Simulation summary

When orthorhombic IrPtW₂ (space group Cmmm) is calculated with PBEsol, the energy relative to the Pmm2 structure is 55.75 meV/atom, the Poisson's ratio (Hill average) is 0.265, the longitudinal speed of sound in a polycrystal is 5.354 km/s, the transverse speed of sound in a polycrystal is 3.030 km/s and the elastic Debye temperature is 407.9 K.

When WMoPt2 (space group P4/mmm) is calculated with r2SCAN+SOC (remark: doubtful: it includes the strain energy of another functional's geometry), the energy relative to the Pmm2 structure is 68.68 meV/atom.